DFT results

Task: estimate the sX-LDA result for AcAt<sub>3</sub> (P6<sub>3</sub>/m, no. 176).
Answer: theoretical band gap 3.12 eV

Task: estimate the DFT (PBEsol) result for a (100)-oriented surface of SrPdIn<sub>4</sub> (P2<sub>1</sub>/m, no. 11) (slab thickness = 4.4 Å).
Answer: work function 3.71 eV

Task: estimate the r2SCAN+D3(BJ) result for a two-dimensional (2D) nanosheet of InGaS<sub>2</sub> (P6<sub>3</sub>mc, no. 186) (3-layer).
Answer: cleavage energy 0.28 J/m²

Q: What does PET-OMat-S (machine-learned potential) give for BaSrPt<sub>2</sub>Pb<sub>6</sub> (Amm2, no. 38)?
A: The energy of formation is -0.41 eV per atom.

Task: estimate the PET-OMat-S (machine-learned potential) result for iron on the ruthenium site in Mg<sub>2</sub>RuPt<sub>9</sub> (P4/mmm, no. 123) (sublattice concentration 1/4).
Answer: substitution energy -1.15 eV

Task: estimate the HSE12s result for the (100) surface of Au3Cu (I4/mmm) (4.0 Å film).
Answer: work function 5.01 eV

Task: estimate the DFT (r2SCAN) result for Ni6Si7Ge (Pm).
Answer: volume 13.0 Å³ per atom

Q: What does PET-MAD-S 1.6 (machine-learned potential) give for a (001)-oriented surface of BaIrP (Cmce, no. 64) (slab thickness = 7.7 Å)?
A: The surface energy is 1.36 J/m².